Formula & Space group & Case & Method & Remark & Result \\
\hline
hydroxyl-terminated α-Al$_2$O$_3$(0001) at a bridging OH coverage of 15.3 nm⁻² & - & F atom (bonded to Mo; accepting an H bond from O; one of 5 alike) of intact adsorbed MoF6, adsorption density 0.73 nm⁻² & r2SCAN ΔSCF on r2SCAN+rVV10 geometries & not checked against measurements; a bond of the surface opens & initial-state component of the F 1s binding energy shift with respect to F bound to Mo in gaseous MoF$_6$ -3.07 eV \\
wurtzite GaN & P63mc & Hg on Ga's site, charge -1, no free-carrier scattering, 1e20 defects/cm³, averaged over directions & HSE06 (partly with r2SCAN force constants) + T-matrix and Boltzmann transport & the same calculation in r2SCAN missed its lab check on dopants that give free carriers; from a small supercell, whose images affect the defect strongly & κ$_{lat}$ at room temperature with the defects modeled as pure mass disorder 109 W/(m K) \\